crystal & case & theory & remark & result \\
\hline
SiO$_2$ (amorphous, OH surface density 4.1/nm²) & etch step (*O)3SiF + COF2(g) → (*O)2SiF2 + *OCOF (COF2 breaking the Si-O back bond), fourfold-coordinated Si, initially 1.58 Å from F and 1.60/1.61/1.63 Å from its O neighbors, 1.63 Å bond dissociates, 1.45 nm² simulation cell & transition-state theory on rev-vdW-DF2//r2SCAN+rVV10 & r2SCAN+rVV10 missed its lab check on barriers; one patch of a glass that a learned potential made; one site of one small amorphous model; the reference surface relaxed to a lower form; the surface is metastable, as it has a lower form & log10 of the rate of crossing the barrier in s⁻¹ (from the gas at 1 Torr, per free site, 25 °C) -22.9; log10 of the rate of crossing the barrier in s⁻¹ (from the gas at 1 Torr, per free site, 250 °C) -12.9; log10 of the rate of crossing the barrier in s⁻¹ (from the gas at 1 Torr, per free site, 600 °C) -7.3; log10 of the rate constant of crossing the barrier in s⁻¹ (from the adsorbed state, 25 °C) -18.3; log10 of the rate constant of crossing the barrier in s⁻¹ (from the adsorbed state, 250 °C) -5.8; log10 of the rate constant of crossing the barrier in s⁻¹ (from the adsorbed state, 600 °C) 0.9 \\
Si(001)-(2×1):H surface with SB steps of the rebonded type, bare only at the reaction site & reaction SiHCl3(g) → SiHCl2* + Cl* (dissociative adsorption; SiHCl2 goes to the Ge atom and Cl to the Si atom) at two neighbouring rebonded atoms at a step's foot (bare Si and bare Ge), in-plane supercell area 4.73 nm² & transition-state theory on RPBE//r2SCAN+rVV10 & r2SCAN+rVV10 missed its lab check on barriers & log10 of the rate of crossing the barrier in s⁻¹ (from the gas at 1 Torr, per free site, 400 °C) -1.9; log10 of the rate of crossing the barrier in s⁻¹ (from the gas at 1 Torr, per free site, 600 °C) -1.1; log10 of the rate of crossing the barrier in s⁻¹ (from the gas at 1 Torr, per free site, 800 °C) -0.5; log10 of the rate of crossing the barrier in s⁻¹ (from the gas at 1 Torr, per free site, 1000 °C) -0.1 \\
stepped 4H-SiC(0001) surface with bilayer steps, H-terminated except at the reaction site & reaction SiCl4(g) → SiCl3* + Cl* (dissociative adsorption) at two neighbouring atoms of a step's edge (bare C and bare C), in-plane supercell area 2.62 nm² & transition-state theory on RPBE//r2SCAN+rVV10 & r2SCAN+rVV10 missed its lab check on barriers; a spin crossing wasn't calculated & log10 of the rate of crossing the barrier in s⁻¹ (from the gas at 1 Torr, per free site, 1100 °C) -7.2; log10 of the rate of crossing the barrier in s⁻¹ (from the gas at 1 Torr, per free site, 1350 °C) -5.8; log10 of the rate of crossing the barrier in s⁻¹ (from the gas at 1 Torr, per free site, 1600 °C) -4.8 \\
Cl/Si(001)-(2×1), Cl-covered everywhere but the reaction site & reaction SiH4(g) → SiH3* + H* (dissociative adsorption) at the two atoms of one dimer (bare Si and bare Si), in-plane supercell area 2.36 nm² & transition-state theory on HSE06-D3(BJ)//r2SCAN+rVV10 with a CCSD(T) cluster correction & r2SCAN+rVV10 missed its lab check on barriers & log10 of the rate of crossing the barrier in s⁻¹ (from the gas at 1 Torr, per free site, 400 °C) 3.4; log10 of the rate of crossing the barrier in s⁻¹ (from the gas at 1 Torr, per free site, 600 °C) 3.3; log10 of the rate of crossing the barrier in s⁻¹ (from the gas at 1 Torr, per free site, 800 °C) 3.3; log10 of the rate of crossing the barrier in s⁻¹ (from the gas at 1 Torr, per free site, 1000 °C) 3.3; log10 of the rate constant of crossing the barrier in s⁻¹ (from the adsorbed state, 400 °C) 9.7; log10 of the rate constant of crossing the barrier in s⁻¹ (from the adsorbed state, 600 °C) 10.3 \\
OH-terminated α-Al$_2$O$_3$(0001) with a bridging-OH coverage of 15.3 per nm² & reaction O-H* + SiHCl3 → O-SiHCl2* + HCl (first ligand exchange), in-plane supercell area 1.37 nm² & transition-state theory on r2SCAN+rVV10 & this method missed its lab check on barriers & log10 of the rate of crossing the barrier in s⁻¹ (from the gas at 1 Torr, per free site, 100 °C) -1.1; log10 of the rate of crossing the barrier in s⁻¹ (from the gas at 1 Torr, per free site, 200 °C) -0.7; log10 of the rate of crossing the barrier in s⁻¹ (from the gas at 1 Torr, per free site, 300 °C) -0.5; log10 of the rate of crossing the barrier in s⁻¹ (from the gas at 1 Torr, per free site, 400 °C) -0.2; log10 of the rate constant of crossing the barrier in s⁻¹ (from the adsorbed state, 100 °C) 4.7; log10 of the rate constant of crossing the barrier in s⁻¹ (from the adsorbed state, 200 °C) 6.2 \\
β-Si$_3$N$_4$(0001) with surface densities of 6.0 NH$_2$/nm² and 6.0 NH/nm² & etch step (*N)2SiF2 + H(g) → (*N)SiF2• + *NH (H• breaking the Si-N back bond, from the N side; once the site has reacted with 1 HF; the site also has a dative bond to *NH2), 1.50 nm² slab cell & transition-state theory on rev-vdW-DF2//r2SCAN+rVV10 & r2SCAN+rVV10 missed its lab check on barriers; semilocal DFT tends to lower or remove radicals' barriers & log10 of the rate of crossing the barrier in s⁻¹ (from the gas at 1 Torr, per free site, 25 °C) -0.5; log10 of the rate of crossing the barrier in s⁻¹ (from the gas at 1 Torr, per free site, 250 °C) 1.8; log10 of the rate of crossing the barrier in s⁻¹ (from the gas at 1 Torr, per free site, 600 °C) 2.9 \\
fluorinated monoclinic HfO2(-111), with 18.3 F per nm² & ligand transfer F* + SiCl4 → Cl* + SiFCl3, which hands Cl to a top Hf atom (originally bonded to 5 F and 3 O), 1.31 nm² cell & transition-state theory on HSE06-D3(BJ)//r2SCAN+rVV10 & r2SCAN+rVV10 missed its lab check on barriers; the starting site has a lower form; the surface is metastable, as it has a lower form & log10 of the rate of crossing the barrier in s⁻¹ (from the gas at 1 Torr, per free site, 150 °C) -7.5; log10 of the rate of crossing the barrier in s⁻¹ (from the gas at 1 Torr, per free site, 250 °C) -5.9; log10 of the rate of crossing the barrier in s⁻¹ (from the gas at 1 Torr, per free site, 350 °C) -4.9; log10 of the rate constant of crossing the barrier in s⁻¹ (from the adsorbed state, 150 °C) -2.8; log10 of the rate constant of crossing the barrier in s⁻¹ (from the adsorbed state, 250 °C) -0.2; log10 of the rate constant of crossing the barrier in s⁻¹ (from the adsorbed state, 350 °C) 1.6 \\
Cl-Ge(100) surface (2×1, 1 Cl on each dimer atom) & etch step (*Ge)2(*GeCl)GeCl + Br2(g) → (*Ge)2GeBrCl + *GeBrCl (Br2 breaking the Ge-Ge dimer bond), A$_{cell}$ = 1.28 nm² & transition-state theory on HSE06-D3(BJ)//r2SCAN+rVV10 with a ωB97M-V cluster correction & r2SCAN+rVV10 missed its lab check on barriers; a lower path may exist & log10 of the rate of crossing the barrier in s⁻¹ (from the gas at 1 Torr, per free site, 25 °C) -5.4; log10 of the rate of crossing the barrier in s⁻¹ (from the gas at 1 Torr, per free site, 250 °C) -2.2; log10 of the rate of crossing the barrier in s⁻¹ (from the gas at 1 Torr, per free site, 600 °C) -0.4; log10 of the rate constant of crossing the barrier in s⁻¹ (from the adsorbed state, 25 °C) 1.7; log10 of the rate constant of crossing the barrier in s⁻¹ (from the adsorbed state, 250 °C) 6.1 \\
unmodified (001) face of monoclinic-phase WO$_3$ & ligand transfer O* + SOCl2 → O-SOCl* + Cl*, which hands Cl to a top W atom (originally bonded to 5 O), 1.08 nm² slab cell & transition-state theory on RPBE//r2SCAN+rVV10 & not checked against measurements & log10 of the rate of crossing the barrier in s⁻¹ (from the gas at 1 Torr, per free site, 150 °C) -16.2; log10 of the rate of crossing the barrier in s⁻¹ (from the gas at 1 Torr, per free site, 250 °C) -13.1; log10 of the rate of crossing the barrier in s⁻¹ (from the gas at 1 Torr, per free site, 350 °C) -10.9 \\
H-terminated Si$_{0.75}$Ge$_{0.25}$(001)-(2×1) at the in-plane lattice parameter of Si (−1.0% strain) & reaction SiCl2(g) + H* → SiHCl2* (insertion in a surface bond) at a surface Si atom, in-plane supercell area 2.36 nm² & transition-state theory on rev-vdW-DF2//r2SCAN+rVV10 & not checked against measurements; one random arrangement of the alloy & log10 of the rate of crossing the barrier in s⁻¹ (from the gas at 1 Torr, per free site, 400 °C) 0.0; log10 of the rate of crossing the barrier in s⁻¹ (from the gas at 1 Torr, per free site, 600 °C) 0.4; log10 of the rate of crossing the barrier in s⁻¹ (from the gas at 1 Torr, per free site, 800 °C) 0.7; log10 of the rate of crossing the barrier in s⁻¹ (from the gas at 1 Torr, per free site, 1000 °C) 0.9; log10 of the rate constant of crossing the barrier in s⁻¹ (from the adsorbed state, 400 °C) 7.4; log10 of the rate constant of crossing the barrier in s⁻¹ (from the adsorbed state, 600 °C) 8.5 \\
(001)-oriented tetragonal SrTiO$_3$ with a clean SrO-terminated surface & etch step CH2F2(g) → CH2F (on 1 O and 1 Sr) + F (on 2 Sr) (CH2F2 breaking its C-F bond), 1.21 nm² slab cell & transition-state theory on RPBE//r2SCAN+rVV10 & not checked against measurements & log10 of the rate of crossing the barrier in s⁻¹ (from the gas at 1 Torr, per free site, 25 °C) -29.6; log10 of the rate of crossing the barrier in s⁻¹ (from the gas at 1 Torr, per free site, 250 °C) -16.1; log10 of the rate of crossing the barrier in s⁻¹ (from the gas at 1 Torr, per free site, 600 °C) -8.7 \\
H-passivated GaN(0001), except at the reaction site & reaction GaH(g) + NH2* → NH(GaH2)* (insertion in a surface bond) at a surface Ga atom, three out of four top-layer atoms carry H, as does an Ga next to the site, 1.05 nm² simulation cell & transition-state theory on ωB97M-V//r2SCAN+rVV10 & not checked against measurements; the surface rearranged as it relaxed & log10 of the rate of crossing the barrier in s⁻¹ (from the gas at 1 Torr, per free site, 1100 °C) 2.2; log10 of the rate constant of crossing the barrier in s⁻¹ (from the adsorbed state, 700 °C) -1.3; log10 of the rate constant of crossing the barrier in s⁻¹ (from the adsorbed state, 900 °C) 1.2; log10 of the rate constant of crossing the barrier in s⁻¹ (from the adsorbed state, 1100 °C) 3.0 \\
bare GaAs(001)-c(4×4)α & reaction Zn(CH3)2(g) → ZnCH3* + CH3* (dissociative adsorption; ZnCH3 goes to the Ga atom and CH3 to the As atom) at the two atoms of one dimer (bare Ga and bare As), site: central dimer of a block, cell area: 1.28 nm² & transition-state theory on HSE06-D3(BJ)//r2SCAN+rVV10 & r2SCAN+rVV10 missed its lab check on barriers; a barrierless path may exist; a lower path may exist & log10 of the rate of crossing the barrier in s⁻¹ (from the gas at 1 Torr, per free site, 400 °C) 1.6; log10 of the rate of crossing the barrier in s⁻¹ (from the gas at 1 Torr, per free site, 550 °C) 1.7; log10 of the rate of crossing the barrier in s⁻¹ (from the gas at 1 Torr, per free site, 700 °C) 1.8; log10 of the rate constant of crossing the barrier in s⁻¹ (from the adsorbed state, 400 °C) 7.8; log10 of the rate constant of crossing the barrier in s⁻¹ (from the adsorbed state, 550 °C) 8.6; log10 of the rate constant of crossing the barrier in s⁻¹ (from the adsorbed state, 700 °C) 9.1 \\
a-HfF$_4$ & ligand transfer F* + SiHCl(CH3)2 → Cl* + SiHF(CH3)2, which hands Cl to a top Hf atom (originally bonded to 6 F), 1.39 nm² slab cell & transition-state theory on r2SCAN+rVV10 & this method missed its lab check on barriers; one site of one small amorphous model & log10 of the rate of crossing the barrier in s⁻¹ (from the gas at 1 Torr, per free site, 150 °C) 2.2; log10 of the rate of crossing the barrier in s⁻¹ (from the gas at 1 Torr, per free site, 250 °C) 1.8; log10 of the rate of crossing the barrier in s⁻¹ (from the gas at 1 Torr, per free site, 350 °C) 1.6; log10 of the rate constant of crossing the barrier in s⁻¹ (from the adsorbed state, 150 °C) 5.1; log10 of the rate constant of crossing the barrier in s⁻¹ (from the adsorbed state, 250 °C) 6.5; log10 of the rate constant of crossing the barrier in s⁻¹ (from the adsorbed state, 350 °C) 7.5 \\
(100) LiF & ligand transfer F* + HCl → Cl* + HF, which hands Cl to a top Li atom (originally bonded to 5 F), 1.18 nm² slab cell & transition-state theory on ωB97M-V//r2SCAN+rVV10 & r2SCAN+rVV10 missed its lab check on barriers; a lower path may exist & log10 of the rate of crossing the barrier in s⁻¹ (from the gas at 1 Torr, per free site, 150 °C) -5.1; log10 of the rate of crossing the barrier in s⁻¹ (from the gas at 1 Torr, per free site, 250 °C) -3.5; log10 of the rate of crossing the barrier in s⁻¹ (from the gas at 1 Torr, per free site, 350 °C) -2.5; log10 of the rate constant of crossing the barrier in s⁻¹ (from the adsorbed state, 150 °C) 2.0; log10 of the rate constant of crossing the barrier in s⁻¹ (from the adsorbed state, 250 °C) 4.0; log10 of the rate constant of crossing the barrier in s⁻¹ (from the adsorbed state, 350 °C) 5.3 \\